Calculated properties

Task: estimate the r2SCAN+rVV10 result for a surface Ti atom (bonded to H and 8 Si; level with the adsorbate-free surface's top heavy atom) beside intact adsorbed AlEt3 on clean C54 TiSi2(001) surface (surface concentration Γ = 0.64 nm⁻²) (remark: the thin slab distorts; the surface is metastable, as it has a lower form).
Answer: titanium–hydrogen bond length 2.19 Å, Ti-Si bond length (min) 2.56 Å and longest Ti–Si bond 2.86 Å